First-principles data

ordered BaZr<sub>0.5</sub>Ti<sub>0.5</sub>O<sub>3</sub> (Fm-3m) | RPBE (remark: doubtful: it includes the strain energy of another functional's geometry) | energy difference ΔE with respect to the P4/mmm phase -11.19 meV/atom
ordered PbHf<sub>0.5</sub>Ti<sub>0.5</sub>O<sub>3</sub> (R3m) | r2SCAN meta-GGA (remark: doubtful: it includes the strain energy of another functional's geometry) | energy difference ΔE with respect to the P4/mmm phase -34.19 meV/atom
rhombohedral silver bismuth selenide | WC (remark: doubtful: it includes the strain energy of another functional's geometry) | energy difference ΔE with respect to the P4/mmm phase -97.69 meV/atom
CuIn (R-3m) | DFT-LDA (remark: doubtful: it includes the strain energy of another functional's geometry) | energy difference ΔE with respect to the P4/mmm phase 45.53 meV/atom
ordered Hf<sub>0.5</sub>Ti<sub>0.5</sub>O<sub>2</sub> (Cmmm) | PW91 (remark: doubtful: it includes the strain energy of another functional's geometry) | energy difference ΔE with respect to the P4/mmm phase -170.6 meV/atom
ordered Cd<sub>0.5</sub>Zn<sub>0.5</sub>O (R-3m) | MACE-MPA-0 (machine-learned potential) | energy difference ΔE with respect to the P4/mmm phase -63.56 meV/atom
CuCl<sub>2</sub> (copper(II) chloride) (P-3m1) | MACE-MPA-0 (machine-learned potential) (remark: doubtful: it includes the strain energy of another functional's geometry) | energy difference ΔE with respect to the P4/mmm phase -81.92 meV/atom
potassium lanthanum tin oxide (KLaSn<sub>2</sub>O<sub>6</sub>) (Fm-3m) | PBEsol+D3 | energy difference ΔE with respect to the P4/mmm phase 116.0 meV/atom